WC predicts that zinc-blende SiGe has a computed E_gap of 0.52 eV. In experiments on Si0.5Ge0.5 (alloy, amorphous), the optical gap is 1.43 eV (film, hydrogenated a-Si,Ge:H, about 50 at.% Ge, magnetron sputtered, Tauc plot). PBEsol gives Sn3HfO8 (space group R-3) a computed E_gap of 1.65 eV. PBE gives monoclinic Pb3Zr2TiO9 (space group Pm) ((001) biaxial strain, ε = -2%) a computed E_gap of 2.38 eV. optB88-vdW predicts that rhombohedral NaNbN2 (space group R-3m) (uniaxial strain ε = +2% along [1-100]) has a computed E_gap of 0.90 eV. PBEsol gives trigonal Zr2Si3C3Sn2 (space group P3m1) (at 2 GPa) a computed E_gap of 0.00 eV. r2SCAN gives orthorhombic MgCdZn2O4 (space group Amm2) (+1.6% axial strain along [010] at fixed cross-section) a computed E_gap of 1.12 eV. LDA predicts that tetragonal ZnCdAl (space group P4mm) (uniaxial strain ε = -3% along [110]) has a computed E_gap of 0.00 eV. HSE06@PBE predicts that trigonal GeBi2Sb2Te7 (space group P3m1) (remark: doubtful: the step to a band edge, which was taken from another method's bands, may not hold here) has a computed E_gap of 0.45 eV. GW (G0W0@PBE) gives SiO2 (space group Fd-3m) (+2.4% uniaxial strain along [111]) a computed E_gap of 8.34 eV. When unstrained SiO2 (amorphous) is measured, the band gap is 9.3 eV (photoconductivity). LAK predicts that monoclinic InB3O6 (space group C2) (cell parameters taken from BiB3O6) has a computed E_gap of 2.43 eV. optB88-vdW gives InNbCS (space group R3m) a computed E_gap of 0.64 eV. HSE06@PBE gives orthorhombic CsTlBrF2 (space group Imm2) a computed E_gap of 3.34 eV.